{"formula": "CuC₄N₂H₄Cl₂", "sg": "C2/m", "case": "(2 0 1̄) facet, top layer 2 H, then 2 C", "xc": "r2SCAN+rVV10", "H surface-atom displacement along the outward normal, referenced to the slab center [Å]": -0.29}